Calculated properties

Cl/Si(110), neutral Sn atom on Si's site, cell cross-section 1.25 nm² parallel to the surface by r²SCAN+rVV10 (remark: this method missed its lab check; includes the strain of a crowded layer) => surface segregation energy from the 6th atomic layer, negative if favorable 0.18 eV, segregation energy from the sixth atomic layer to the second atomic layer, negative if favourable -0.05 eV, E_seg(6→3), negative = favourable -0.05 eV, ΔE(6→4), negative when favorable -0.04 eV
the gas-phase dissociative electron attachment e⁻ + Ru(EtCp)Et(CO) → Ru(EtCp)(CO) + C2H5⁻ by B2GP-PLYP-D3(BJ)//ωB97X-D3(BJ) (remark: not checked against measurements) => thermodynamic energy threshold E_thr at 0 K 3.50 eV
cyclo[C(C(CH₃)₂)CHCHC(CH₃)CHCH]* → cyclo[C(C(CH₂)(CH₃))CHCHC(CH₃)CHCH]* + H* on Ru(0001) by r²SCAN+rVV10//rev-vdW-DF2 (remark: not checked against measurements) => energy change of the surface reaction, each species adsorbed on its own -0.57 eV
Σ3 (112)[1-10] symmetric tilt grain boundary in fcc Rh by PBEsol + Landauer transport (remark: the same calculation in r2SCAN missed its lab check) => Sharvin-corrected specific resistance 0.386 fΩ m², mean electron reflectance 47.0 %, conductance per area from the Landauer formula 1.218 ×10¹⁵ S/m²
InP by GGA-PBEsol => onsite force constant Φ_ii of the phosphorus atom along any direction 10.2 eV/Å²
YOsB₂ in Pnma, geometry optimized at the r²SCAN level, axis convention b < a < c by LAK => ballistic conductance per unit area across the (111) plane 0.215 ×10¹⁵ S/m²
C54-TiSi₂, P_Si–V_Si center, ground-state configuration along the migration path by RPBE (remark: a rival form or path lies close; not checked against measurements) => trace of the relaxation volume tensor -2.8 Å³
N occupying the oxygen site in amorphous 3:2:1 In-Ga-Zn oxide, on the oxygen site formerly bound to gallium at 1.87 Å, zinc at 2.04 and 2.09 Å and indium at 2.10 Å by HSE (remark: a learned potential made the glass; not checked against measurements, and a related check on crystals missed; one site in one model) => ΔE_rxn of O vacancy filling (½N₂ reference, charge 0 → -1, E_F = E_C, negative when favored) 0.06 eV, ΔE_rxn of O vacancy filling (½N₂ reference, charge +2 → -1, E_F = E_C, negative when favored) 0.11 eV